Computed values

Fe2Mn in C2/m, no. 12 / r2SCAN / shear modulus 62.8 GPa / Young's modulus 160 GPa / Poisson ratio 0.27 / density 7.49 g/cm³ / hydrostatic bulk modulus 116 GPa / universal anisotropy index 2.2
LaMg2Ge2 in I4/mmm / r2SCAN / shear modulus 39.1 GPa / Young's modulus 97.6 GPa / Poisson ratio 0.25 / density 4.93 g/cm³ / hydrostatic bulk modulus 63.9 GPa / universal anisotropy index 0.19
ZnAu4Hf in C2/m, no. 12 / r2SCAN / shear modulus 39.4 GPa / Young's modulus 108 GPa / Poisson ratio 0.38 / density 16.4 g/cm³ / hydrostatic bulk modulus 146 GPa / universal anisotropy index 2.3
Au3Tm in Pmmn, no. 59 / r2SCAN / shear modulus 34.4 GPa / Young's modulus 94.3 GPa / Poisson ratio 0.37 / density 16.5 g/cm³ / hydrostatic bulk modulus 121 GPa / universal anisotropy index 0.56
Hf3MnSe6 in R-3, no. 148 / r2SCAN / shear modulus 36.9 GPa / Young's modulus 90.4 GPa / Poisson ratio 0.22 / density 7.71 g/cm³ / hydrostatic bulk modulus 53.2 GPa / universal anisotropy index 0.41
Bi8Se7 in P-3m1, no. 164 / r2SCAN+rVV10 / shear modulus 18.9 GPa / Young's modulus 48.3 GPa / Poisson ratio 0.28 / density 8.12 g/cm³ / hydrostatic bulk modulus 33.4 GPa / universal anisotropy index 2.1
SnSr2BaS4 in Imma, no. 74 / r2SCAN+rVV10 / shear modulus 30.0 GPa / Young's modulus 75.8 GPa / Poisson ratio 0.26 / density 4.14 g/cm³ / hydrostatic bulk modulus 53.6 GPa / universal anisotropy index 1.1
SrBa8 in Cmcm, no. 63 / r2SCAN / shear modulus 6.2 GPa / Young's modulus 15.0 GPa / Poisson ratio 0.22 / density 3.32 g/cm³ / hydrostatic bulk modulus 8.8 GPa / universal anisotropy index 0.30
AuLa8Ge5 in I-4, no. 82 / r2SCAN / shear modulus 21.4 GPa / Young's modulus 56.5 GPa / Poisson ratio 0.32 / density 6.73 g/cm³ / hydrostatic bulk modulus 52.1 GPa / universal anisotropy index 0.32
C12H10BrCuN6 in P-1, no. 2 / r2SCAN+rVV10 / shear modulus 7.5 GPa / Young's modulus 19.7 GPa / Poisson ratio 0.32 / density 2.06 g/cm³ / hydrostatic bulk modulus 13.0 GPa / universal anisotropy index 7.9
V4MgO8 in C2, no. 5 / r2SCAN+U / shear modulus 59.9 GPa / Young's modulus 156 GPa / Poisson ratio 0.30 / density 4.06 g/cm³ / hydrostatic bulk modulus 131 GPa / universal anisotropy index 0.49
Ca3MgO4 in Cmmm / r2SCAN / shear modulus 83.7 GPa / Young's modulus 205 GPa / Poisson ratio 0.23 / density 3.41 g/cm³ / hydrostatic bulk modulus 125 GPa / universal anisotropy index 0.02
Ag4SF in P-1 / r2SCAN / shear modulus 13.1 GPa / Young's modulus 36.9 GPa / Poisson ratio 0.41 / density 7.85 g/cm³ / hydrostatic bulk modulus 62.6 GPa / universal anisotropy index 2.1
Co3ScP2 in C2/m, no. 12 / r2SCAN / shear modulus 117 GPa / Young's modulus 295 GPa / Poisson ratio 0.26 / density 6.52 g/cm³ / hydrostatic bulk modulus 206 GPa / universal anisotropy index 0.16
C12H22Si2 in P21/c, no. 14 / r2SCAN+rVV10 / shear modulus 5.2 GPa / Young's modulus 13.1 GPa / Poisson ratio 0.26 / density 1.10 g/cm³ / hydrostatic bulk modulus 9.0 GPa / universal anisotropy index 1.6
LiZnAsO4 in R3 / r2SCAN / shear modulus 27.2 GPa / Young's modulus 73.2 GPa / Poisson ratio 0.34 / density 3.94 g/cm³ / hydrostatic bulk modulus 78.4 GPa / universal anisotropy index 0.51
GaMnYO5 in Pbam, no. 55 / r2SCAN+U / shear modulus 94.7 GPa / Young's modulus 243 GPa / Poisson ratio 0.29 / density 5.59 g/cm³ / hydrostatic bulk modulus 185 GPa / universal anisotropy index 0.28
LaMg11Pd in C2/m / r2SCAN / shear modulus 26.7 GPa / Young's modulus 67.1 GPa / Poisson ratio 0.25 / density 2.88 g/cm³ / hydrostatic bulk modulus 45.5 GPa / universal anisotropy index 0.51
Cr2Pd9Au in P4/mmm / r2SCAN / shear modulus 52.1 GPa / Young's modulus 142 GPa / Poisson ratio 0.36 / density 11.6 g/cm³ / hydrostatic bulk modulus 171 GPa / universal anisotropy index 1.3
PtNiFe2 in P4/mmm, no. 123 / r2SCAN / shear modulus 83.5 GPa / Young's modulus 220 GPa / Poisson ratio 0.32 / density 12 g/cm³ / hydrostatic bulk modulus 200 GPa / universal anisotropy index 1.2
YAlO2S in P4mm / r2SCAN / shear modulus 73.0 GPa / Young's modulus 184 GPa / Poisson ratio 0.26 / density 4.10 g/cm³ / hydrostatic bulk modulus 126 GPa / universal anisotropy index 0.72
MgSnP2O8 in C2/m, no. 12 / r2SCAN / shear modulus 66.0 GPa / Young's modulus 159 GPa / Poisson ratio 0.20 / density 4.05 g/cm³ / hydrostatic bulk modulus 78.7 GPa / universal anisotropy index 0.69
TiPtO4 in I41md, no. 109 / r2SCAN / shear modulus 87.9 GPa / Young's modulus 236 GPa / Poisson ratio 0.34 / density 7.94 g/cm³ / hydrostatic bulk modulus 244 GPa / universal anisotropy index 3.4
Al2GaV in I-4m2, no. 119 / r2SCAN / shear modulus 107 GPa / Young's modulus 253 GPa / Poisson ratio 0.18 / density 5.08 g/cm³ / hydrostatic bulk modulus 133 GPa / universal anisotropy index 0.17
C22H26Br2N2O2 in P-1, no. 2 / r2SCAN+rVV10 / shear modulus 6.5 GPa / Young's modulus 16.7 GPa / Poisson ratio 0.29 / density 1.69 g/cm³ / hydrostatic bulk modulus 11.5 GPa / universal anisotropy index 5.5
Tm15S22 in C2/m / r2SCAN / shear modulus 37.1 GPa / Young's modulus 96.8 GPa / Poisson ratio 0.30 / density 6.55 g/cm³ / hydrostatic bulk modulus 82.3 GPa / universal anisotropy index 0.31
SnRu2P in Pmmn, no. 59 / r2SCAN / shear modulus 75.4 GPa / Young's modulus 199 GPa / Poisson ratio 0.32 / density 9.05 g/cm³ / hydrostatic bulk modulus 180 GPa / universal anisotropy index 1.2
La4AuIn3 in P4/mmm / r2SCAN / shear modulus 20.2 GPa / Young's modulus 53.9 GPa / Poisson ratio 0.33 / density 7.62 g/cm³ / hydrostatic bulk modulus 52.9 GPa / universal anisotropy index 2.1
CuBi5S8 in F-43m, no. 216 / r2SCAN+rVV10 / shear modulus 6.3 GPa / Young's modulus 18.4 GPa / Poisson ratio 0.45 / density 6.14 g/cm³ / hydrostatic bulk modulus 62.0 GPa / universal anisotropy index 0.84
Sn3Ca4Sr3N2 in Cmmm, no. 65 / r2SCAN / shear modulus 36.8 GPa / Young's modulus 87.5 GPa / Poisson ratio 0.19 / density 4.27 g/cm³ / hydrostatic bulk modulus 46.5 GPa / universal anisotropy index 0.17
CoMoTeO6 in P21212 / r2SCAN+U+rVV10 / shear modulus 35.6 GPa / Young's modulus 91.6 GPa / Poisson ratio 0.29 / density 5.44 g/cm³ / hydrostatic bulk modulus 64.2 GPa / universal anisotropy index 1.3
SnAlRu2 in Fm-3m, no. 225 / r2SCAN / shear modulus 111 GPa / Young's modulus 285 GPa / Poisson ratio 0.28 / density 9.76 g/cm³ / hydrostatic bulk modulus 216 GPa / universal anisotropy index 0.01